Zr2Co2BiSb (space group P-4m2) by DFT (r2SCAN) (remark: doubtful: it includes the strain energy of another functional's geometry) → excess enthalpy over a mechanical mixture of F-43m ZrCoBi and F-43m ZrCoSb 3.385 meV per atom